Computed values

Within DFT-r2SCAN, an O atom (bonded to 1 In and 2 Ga; 2.39 Å from the defect) at an O vacancy holding one H (charge -1; as H on metal; the missing O was bonded to 1 In, 1 Ga and 1 Zn; nearest metals Zn at 1.6 Å, In at 2.0 Å, Ga at 2.5 Å, Zn at 3.1 Å and Zn at 3.5 Å) in non-crystalline InGaZnO$_4$ formed by cooling at 270 kelvin per picosecond (remark: such values missed their lab check; a learned potential made the glass; it may ionize in a larger cell; metals trap two of the electrons, and in HSE06 such forms are almost never as stable as charge +1; includes a lasting rearrangement of the glass) is found to have a ¹⁷O C_Q of 6.00 MHz and a quadrupolar asymmetry parameter η$_Q$ of 0.33.